DFT results

At the r2SCAN level, La2InSn (Imma) shows a calculated band gap Eg of 0.00 eV. At the r2SCAN level, YbTaRu2 (P4/mmm) shows a calculated band gap Eg of 0.00 eV. According to GW (G0W0 from r2SCAN), NaInS2 (R-3m) has a calculated band gap Eg of 3.28 eV. Experiment gives it a band gap of 2.3 eV. At the HSE06 level, Br3 I1 Ti2 (#31) shows a calculated band gap Eg of 2.56 eV. According to HSE06, F1 Fe1 O1 (#26) has a calculated band gap Eg of 3.76 eV. At the HSE06 level, F4 H2 Sn1 (#9) shows a calculated band gap Eg of 5.71 eV. According to r2SCAN, Sr2CdUO6 (P21/c) has a calculated band gap Eg of 2.15 eV. At the HSE06 level, C6H20CuN4O6 (#2) shows a calculated band gap Eg of 4.04 eV. At the HSE06 level, Dy2 O1 S2 (#62) (remark: 4f levels left out) shows a calculated band gap Eg of 3.13 eV. At the r2SCAN+U level, Bi4FeAl7O18 (P2) shows a calculated band gap Eg of 2.97 eV. At the HSE06 level, sodium actinium sulfide (NaAc5S8) (#82) shows a calculated band gap Eg of 3.13 eV. According to HSE06, scandium palladium antimonide (ScPd2Sb) (#225) has a calculated band gap Eg of 0.00 eV. At the HSE06 level, barium hafnium zirconium oxide (Ba3HfZr2O9) (#164) shows a calculated band gap Eg of 4.83 eV. At the r2SCAN level, I1 Ni1 O6 Ra1 (#149) shows a calculated band gap Eg of 0.67 eV. At the HSE06 level, yttrium sulfide (Y4S3) (#166) shows a calculated band gap Eg of 0.00 eV. At the HSE06 level, Na2 Pb1 Se1 Te1 (#63) shows a calculated band gap Eg of 0.92 eV. At the HSE06 level, O13 S4 Sr1 (#15) shows a calculated band gap Eg of 7.05 eV. According to HSE06, Mg3Ru2PtSn3 (P-62m) has a calculated band gap Eg of 0.00 eV. According to HSE06, the Co-Ni-Zn compound Co2Ni9Zn (#123) has a calculated band gap Eg of 0.00 eV. According to HSE06, barium copper zinc antimonide (Ba3Cu2Zn2Sb4) (#164) has a calculated band gap Eg of 0.00 eV. According to r2SCAN, Ba2 Bi1 Ge3 Pd4 (#115) has a calculated band gap Eg of 0.00 eV. At the r2SCAN level, N2 Pa1 Se1 Tm1 (#107) (remark: 4f levels left out) shows a calculated band gap Eg of 1.90 eV. At the HSE06 level, AgAsO3 (R-3) shows a calculated band gap Eg of 2.21 eV. According to HSE06, barium lead selenide (Ba4PbSe5) (#79) has a calculated band gap Eg of 2.93 eV.